First-principles data

When Li3MnZr2Se6 (No. 12) is calculated with r²SCAN, the magnetic moment per atom is 0.0 μ_B/atom.
When VSi2O6 (Pbca) is calculated with r2SCAN+U, the magnetic moment per atom is 0.1 μ_B/atom.
When CePdAl3 (No. 107) is calculated with r²SCAN, the magnetic moment per atom is 0.0 μ_B/atom.
We ran r²SCAN on Fe2RhGe (F-43m) and found that its magnetic moment per atom is 1.4 μ_B/atom.
We ran r²SCAN on Fe2Pt9Zn (No. 123) and found that its magnetic moment per atom is 0.0 μ_B/atom.
When C22H40N6NiO2 (P-1) is calculated with r2SCAN+rVV10, the magnetic moment per atom is 0.0 μ_B/atom.
We ran r²SCAN on Fe4Ni15Ir (P4/mmm) and found that its magnetic moment per atom is 1.2 μ_B/atom.
We ran r2SCAN+U on Li2Cu2TeO6 (No. 12) and found that its magnetic moment per atom is 0.0 μ_B/atom.